First-principles data

copper interstitial in amorphous GeSe, charge: +1, configurational average over supercells | r2SCAN (remark: not checked against measurements; a learned potential made the glass) | barrier to migrate 10 Å from its lowest site 0.76 eV
H loss from Ta(NH₃)Br₃* to give Ta(NH₂)Br₃* and H* on the N-terminated (10-11) facet of epsilon-TaN | harmonic transition-state theory on optB88-vdW//rev-vdW-DF2 (remark: the same calculation in rev-vdW-DF2 missed its lab check on barriers) | log10 of the forward rate constant in s⁻¹ (200 °C) 3.7 | log10 of the forward rate constant in s⁻¹ (300 °C) 5.2 | log10 of the forward rate constant in s⁻¹ (400 °C) 6.3 | log10 of the backward rate constant in s⁻¹ (300 °C, per site at unit coverages) -5.7
gas-phase reaction Hf(NMe2)3(O2CH) → HfH(NMe2)3 + CO2 | PBE0-D3(BJ) (remark: not checked against measurements) | activation enthalpy at 298 K (one step) 175.7 kJ/mol | activation entropy at 298 K and 1 bar (one step) -1 J/(mol K)
gas-phase electron-impact dissociative ionization HfF₄(CO) + e⁻ → F⁺ + HfF₃(CO) + 2e⁻ | ωB97M-V//ωB97X-D3(BJ) (remark: not checked against measurements) | thermochemical threshold energy at 0 K 24.06 eV
elementary step Al(CH₂CHCH₂)I₂* → AlI₂* + CH₂CHCH₂* on RhAl(110) with mixed Al/Rh termination | harmonic transition-state theory on RPBE//rev-vdW-DF2 (remark: a pose with a barely broken bond is lower) | log10 of the backward rate constant in s⁻¹ (300 °C, per site at unit coverages) 5.4
gas-phase Ni(CO)(PH₃) fragmentation yielding Ni(PH₃) and CO | r2SCAN-D4//ωB97X-D3(BJ) (remark: not checked against measurements) | bond dissociation energy at 0 K 2.55 eV
vapor-phase elimination of atomic Cl from SiH₃Cl to give SiH₃ | r2SCAN-D4//ωB97X-D3(BJ) (remark: not checked against measurements) | bond dissociation energy at 0 K 4.52 eV
gas-phase reaction Co(MeCp)(cod) + H2 → CoH(cod) + MeCpH, cod: 1,5-cyclooctadiene | CCSD(T)//PBE0-D3(BJ) (remark: not checked against measurements; a ground state's spin is unsure) | reaction enthalpy at 298 K 287.8 kJ/mol
NO adsorbate on PtSi(011) with Si termination, indexed with axes b < a < c | detailed balance with unit sticking on rev-vdW-DF2 (remark: this method missed its lab check on binding energies) | log10 of the desorption rate constant in s⁻¹ (200 °C) 2.3 | log10 of the desorption rate constant in s⁻¹ (300 °C) 4.8 | log10 of the desorption rate constant in s⁻¹ (400 °C) 6.6
Si(110):H (1 H per top Si), etch step (*Si)(*SiH)2Si(OH) + HF(g) → (*Si)(*SiH)SiF(OH) + *SiH2 (HF breaking the Si-Si chain bond), lateral cell size: 1.25 nm² | r2SCAN+rVV10 (remark: not checked against measurements) | adsorption energy before reaction (negative if bound) -0.45 eV | reaction energy (from the separated reactants to the product) -0.27 eV
fluorinated anatase TiO₂(101) surface bearing 10.3 F per nm², reaction Ti* + F* + CH4(g) → Ti(CH3)* + HF(g) at a top Ti atom (originally bonded to 4 O and 2 F), in-plane supercell area: 1.16 nm2 | HSE06-D3(BJ)//r2SCAN+rVV10 (remark: not checked against measurements; a state may be metastable) | reaction energy of the ligand's uptake 1.76 eV
gas-phase dissociation RuCpH(CO)2 → RuCp(CO)2 + H | r2SCAN-D4//ωB97X-D3(BJ) (remark: not checked against measurements) | bond dissociation energy at 0 K 3.12 eV
Ge(001)-(2×1) with all other surface sites capped by H, reaction Si2H6(g) → SiH3* + SiH3* (dissociative adsorption; SiH3 goes to the Ge atom and SiH3 to the Sn atom) at the two atoms of one dimer (bare Ge and bare Sn), 2.56 nm² simulation cell | r2SCAN+rVV10 | Si-Ge distance at the transition state (a bond that the reaction forms) 2.86 Å | Si-Sn distance at the transition state (a bond that the reaction forms) 3.61 Å | Si-Si distance at the transition state (a bond that the reaction breaks) 2.46 Å | lower bound on the transition state's imaginary frequency 106 cm-1
A-type La₂O₃, Mn dopant on a La site (MnLa), lowest-energy structure taken separately for each charge | DD-r2SCAN (remark: not checked against measurements) | transition level above valence band (+2/0) 1.70 eV | pressure coefficient of the transition level's height above the valence band (+2/0) -28 meV/GPa | pressure coefficient of the transition level's depth below the conduction band (+2/0) 31 meV/GPa
α-quartz SiO2 [P3221], B on Si's site next to N on O's site, charge -1, spin 1/2, about C1 symmetry, nucleus: Si with 3 O at 1.63 Å and 1 N at 1.69 Å, 1.69 Å from the atom with the most spin | PBEsol on HSE06 geometries | net spin on the atom (in its Voronoi cell) 0.025 electrons
the reaction AlH(CH3)* → AlH* + CH3* on Al/Co-terminated CoAl(110) | harmonic transition-state theory on optB88-vdW//rev-vdW-DF2 (remark: the same calculation in rev-vdW-DF2 missed its lab check on barriers) | log10 of the forward rate constant in s⁻¹ (200 °C) -4.3 | log10 of the forward rate constant in s⁻¹ (300 °C) -1.4 | log10 of the forward rate constant in s⁻¹ (400 °C) 0.6 | log10 of the backward rate constant in s⁻¹ (300 °C, per site at unit coverages) 5.6
one absorbed water molecule (undissociated or split into a hydroxyl pair) in an amorphous oxide with cation ratio In:Ga:Zn = 2:1:2, mean over sites beside voids, Fermi level at the conduction band minimum, against water vapour | HISS (remark: a learned potential made the glass; not checked against measurements, and a related check on crystals missed; without dispersion) | formation energy (charge 0, as two hydroxyls) -0.83 eV | formation energy (charge 0, as a whole molecule) -0.62 eV
Au [Fm-3m, #225], suspended 0.99 nm diameter [111]-oriented nanowire, longitudinal transport at 300 K, 31 atoms per period | PBEsol on rescaled r2SCAN geometries (remark: not checked against measurements) | ballistic conductance (Fermi level shifted by -0.2 eV) 3.52 G₀ | ballistic conductance (Fermi level shifted by -0.1 eV) 6.96 G₀ | ballistic conductance (Fermi level shifted by +0.1 eV) 6.74 G₀ | ballistic conductance (Fermi level shifted by +0.2 eV) 6.01 G₀
a-HfO₂ (6.7 OH/nm²), reaction PCl3 → PCl2* + Cl*, supercell area 1.19 nm², p_gas = 10 Pa | transition-state theory on ωB97M-V//r2SCAN+rVV10 (remark: r2SCAN+rVV10 missed its lab check on sticking probabilities; an unconfirmed saddle; one patch of a glass that a learned potential made; other bonds change too; with estimated vibrations) | Arrhenius activation energy of the reaction from the adsorbed state (250 °C) 0.44 eV | log10 of the rate constant of the reaction from the adsorbed state in s⁻¹ (250 °C) 6.6 | log10 of the reverse rate constant in s⁻¹ (250 °C) -4.8 | log10 of the forward rate per site in s⁻¹, ignoring the reverse reaction (250 °C) 1.9
O vacancy near an interface of the Hf₀.₅Zr₀.₅O₂/SiO₂/Si(001) stack, 0.4 Å into the amorphous SiO2 from interface 3, the second interface of SiO2 with Hf0.5Zr0.5O2, at a site bonded to 1 Hf + 1 Si + 1 Zr, Fermi level at the VBM of Si, against O2 molecules | HSE06 (remark: one site in one model; not checked against measurements) | formation energy (charge 0) 5.49 eV
Ir(111)-(2×2)-O (θ = 1/4, fcc sites), surface Ir atom (bonded to 9 Ir, and to Si of the adsorbate; 1.2 Å below the adsorbate-free surface's top heavy atom) beside reacted SiHCl3 (split into Cl2Si (on Ir and O), H (on O) and Cl (on Ir)), surface coverage 0.98 nm⁻² | PBEsol ΔSCF on r2SCAN+rVV10 geometries (remark: its lab check passed, but had no case like this; other products may be lower) | core-level Ir 4f7/2 binding energy (from the Fermi level, calibrated to one measured line) 60.59 eV | core-level Ir 4f7/2 binding-energy shift (relative to the substrate's own line) -0.22 eV
sapphire (Al₂O₃), Ta in an interstitial position (Taᵢ), charge +3, atom: Al with 3 O at 1.76 Å, 2.5 Å from the defect | PBEsol ΔSCF on r2SCAN geometries (remark: such values missed their lab check, which had only other elements; less sure, as charge may have moved towards the hole) | core-level Al 2p binding-energy shift (relative to the perfect crystal) -0.39 eV
amorphous In-Ga-Zn oxide (In:Ga:Zn = 10:1:1), In atom (neighbours O at 2.10, 2.10, 2.10 and 2.10 Å; nearest metal Ga at 3.26 Å; 3.96 Å from the defect) at an O vacancy holding one H (charge 0; as H on metal; the missing O was bonded to 3 In; nearest metals In at 2.1 Å, In at 2.1 Å, In at 3.1 Å, In at 3.7 Å and Ga at 3.7 Å) | r2SCAN (remark: not checked against measurements; a learned potential made the glass; it may ionize in a larger cell; this method's Ga and In couplings were 30 to 70% too small in two measured radicals; the isotropic part lacks core polarization; this form is never the stable one in HSE06) | isotropic ¹¹⁵In hyperfine coupling 191 MHz | principal ¹¹⁵In hyperfine value (smallest in size) 189 MHz | principal ¹¹⁵In hyperfine value (middle in size) 190 MHz | principal ¹¹⁵In hyperfine value (largest in size) 193 MHz
amorphous In-Ga oxide (In:Ga = 1:1), Ga atom (bonded to 4 O; 3.57 Å from the defect) at an O vacancy (charge 0; the missing O was bonded to 2 In and 1 Ga; nearest metals In at 1.6 Å, In at 1.8 Å, Ga at 2.2 Å, Ga at 3.6 Å and Ga at 3.7 Å) | r2SCAN (remark: not checked against measurements; a learned potential made the glass; with the core hole its sign may differ) | initial-state Ga 1s binding-energy shift (relative to its element's mean in the defect-free film) 0.37 eV | initial-state Ga 1s binding-energy shift (relative to the same atom without the defect) 0.17 eV